ScMo$_3$O$_7$(OH) in P6$_3$mc; r2SCAN+U; E$_f$ -2.1 eV/atom
KNi2In9 in P6/mmm; r2SCAN meta-GGA; bulk modulus B$_0$ 51 GPa
perovskite CaNbO$_3$; r2SCAN meta-GGA; E$_f$ -3.1 eV/atom
Sr14Ge11N6 in Pmmn, (011) surface; r2SCAN+rVV10; surface energy 0.9 J/m²
PON in R32, (01$\bar{1}$2) face; r2SCAN meta-GGA; surface energy 1.2 J/m²
Zr$_8$ON$_6$ in Fm$\bar{3}$m; r2SCAN meta-GGA; average volume per atom 13 Å3/atom
calcite-type VBO$_3$; r2SCAN+U; mass density 4.05 g/cc; energy relative to competing phases -41 meV per atom
YScO$_2$(O$_2$) in Cm; BSE on r2SCAN; O K-edge linear dichroism 2.33 Mb; E$_{CBM}$ − E$_{peak}$ for the first O K-edge XANES peak (BSE) 1.0 eV
Y$_3$NiRh$_2$ in P$\bar{3}$m1, (10$\bar{1}$4) face, spin polarisation off; r2SCAN meta-GGA; surface energy 1.4 J/m²
CeHf$_7$O$_{16}$ in P2; r2SCAN meta-GGA; average volume per atom 13 Å3/atom
BaSr$_8$La$_3$O$_{12}$ in P4/mmm; r2SCAN meta-GGA; mass density 5.77 g/cc; energy relative to competing phases 97 meV per atom; E$_{coh}$ 5.51 eV/atom; DOS(E$_F$) 0.22 per eV per atom
YHfPd$_6$ in Fm$\bar{3}$m, (1 1 0) face; r2SCAN meta-GGA; vacuum work function 4.0 eV
Cu$_2$HgSiTe$_4$ in I$\bar{4}$; HSE06 hybrid DFT; calculated minimum direct band gap 1.04 eV
Li$_2$BeS$_2$ in I$\bar{4}$2d; HSE06 hybrid DFT; total magnetic moment per atom 0.0 μ_B/atom
AlZrTe$_3$ in R3m; r2SCAN+D4; rigidity modulus 19 GPa; Young's modulus 48 GPa
rock-salt ScSe in Fm-3m; linear response in r2SCAN; e-ph coupling parameter λ from the r²SCAN meta-GGA 1.46
Li$_3$Mn$_3$Sn$_2$ in P$\bar{3}$m1; r2SCAN meta-GGA; mass density 5.05 g/cc; energy relative to competing phases 59 meV per atom; E$_{coh}$ 2.83 eV/atom; DOS(E$_F$) 0.28 per eV per atom
perovskite GdScO$_3$; HSE06 hybrid DFT; calculated minimum direct band gap 6.19 eV
LaGaGeH in P3m1; r2SCAN meta-GGA; mass density 6.47 g/cc; energy relative to competing phases 61 meV per atom; E$_{coh}$ 3.87 eV/atom; DOS(E$_F$) 0.41 per eV per atom
CrB-type HfAl, spin-orbit: if heavy; Ziman's formula (on r2SCAN's electron-phonon coupling, with PBEsol's spin-orbit correction); phonon-limited TCR at 300 K (r2SCAN, including any SOC correction) 0.358 % per K
ScAlTeO$_6$ in P321; HSE06 hybrid DFT; calculated minimum direct band gap 5.40 eV; calculated E$_g$ (with SOC) 5.34 eV
Sr$_2$La in P4/nmm; r2SCAN meta-GGA; total magnetic moment per atom 0.0 μ_B/atom
ordered Cd$_{0.875}$Zn$_{0.125}$Te in F$\bar{4}$3m, (1 1 0) face; r2SCAN+rVV10; surface energy 0.4 J/m²
Cs$_3$AgAl$_4$O$_8$ in P$\bar{1}$; a fit to the RPA's screening (on r2SCAN's bands); range-separation parameter of the model dielectric function 1.28 Å⁻¹